{"compound": "low-density amorphous structure of InGaZnO₄ at 5.53 grams per cubic centimetre", "system": "Ga atom (bonded to 5 O; to 4 O without the defect; 2.46 Å from the defect) at interstitial H (charge -1; as a hydroxyl; nearest metals Zn at 2.4 Å, Ga at 2.4 Å, Ga at 2.5 Å, Ga at 2.6 Å and In at 2.7 Å)", "method": "r²SCAN", "remark": "such values missed their lab check; a learned potential made the glass; metals trap two of the electrons, and in HSE06 such forms are almost never as stable as charge +1; includes a lasting rearrangement of the glass", "C_Q (e²qQ/h) of ⁷¹Ga [MHz]": 15.0, "asymmetry parameter η of the electric field gradient tensor": 0.62}